Calculated properties

Ni8IrAl8Si2 (space group R-3m), temperature: 900, phases: crystal
functional: r²SCAN
volume of the crystal at 900 K, by ab initio dynamics: 12.67 Å³ per atom